Computed values

Within r2SCAN, Se on O's site in InGaZnO4 [P2/m] (Ga and Zn ordered in rows, charge +2, on the O site with 2 Ga at 1.90 Å and 2 Zn at 1.99 to 2.34 Å, atom: Zn with 3 O at 1.84 to 2.01 Å and 1 Se at 2.32 Å, 2.3 Å from the defect) is found to have a ground-state partial charge on zinc from Bader analysis of 1.19 e and a Bader charge difference Δq of Zn (defective minus pristine crystal) of -0.14 e. Within r2SCAN, H_i–N_O in wurtzite zinc(II) oxide (in the q = 0 charge state) is found to have a Zn Bader charge averaged over 3 atoms located 2.0 Å from the center of the defect of 1.23 e, a Q_Zn (Bader, single atom at r = 2.5 Å from the defect centre) of 1.29 e, an O Bader charge averaged over 2 atoms located 2.7 Å from the center of the defect of -1.28 e, an O Bader charge averaged over 2 atoms located 2.9 Å from the center of the defect of -1.27 e, a Zn Bader charge averaged over 3 atoms located 3.2 Å from the center of the defect of 1.27 e and an O Bader charge averaged over 2 atoms located 3.3 Å from the center of the defect of -1.27 e. Within r2SCAN+rVV10, one Zn atom on free-standing graphene with a divacancy rebuilt as three pentagons and three heptagons (where it lands) is found to have a QTAIM charge of Zn of 0.02 e and a shortest zinc–carbon distance of 3.53 Å.